DFT-LDA gives Bi₅SbTe₅Se (P3m1, trigonal) an energy of mixing from Bi6Te5Se and Sb6Te5Se in the P3m1 structure of 5.147 meV/atom.
PBE+D4 predicts that Bi2Sb4Te5Se (P3m1) has an energy of mixing from Bi6Te5Se and Sb6Te5Se in the P3m1 structure of 7.356 meV/atom.